When Mo2V2S5Te3 [P3m1] is calculated with rVV10, the electronic density of states near the Fermi level (within about 0.4 eV) is 0.436 states/eV per atom, the spin polarization near the Fermi level is -20.00 % and the largest atomic spin magnetic moment is 0.724 Bohr magnetons.